Simulation summary

Formula & Symmetry & System & Method & Lowest optical phonon at the zone centre (negative if imaginary) [cm⁻¹] \\
\hline
WC-type ZrS & P-6m2 & +2% biaxial strain in the (10-10) plane, other dimensions held & GFN1-xTB (tight binding) & 151.2 \\
Li₅Pt & P4/mmm & - & r²SCAN & 91.18 \\
BaCa & Cmmm & - & DFT-LDA & 49.12 \\
sulfur dioxide & C2/c & - & optPBE-vdW & -301.4 \\
AuCd-type NbPt & - & +1.6% uniaxial strain along [001] & SG4 & 94.57 \\
cesium lithium sulfate & F4̄3m & - & GGA-PBEsol & 37.92 \\
zinc pyroarsenate & C2/m & at 15 GPa & r²SCAN & -124.1 \\
Sb4Se4TeS & P2/m & -1.5% biaxial strain in the (001) plane & vdW-DF2 & -41.75 \\
NiGaO₃ & P6₃/mmc & -0.5% biaxial strain in the (11-20) plane & SevenNet-0 (machine-learned potential) & 62.79 \\
In2Ga2NSb3 & P3m1 & - & GGA-PBEsol & -131.4 \\
Sc3Zr & Pm-3m & - & SOGGA & 144.4 \\
Ge₅Si₃ & R3m & - & PET-OMAD-S (machine-learned potential) & 53.89 \\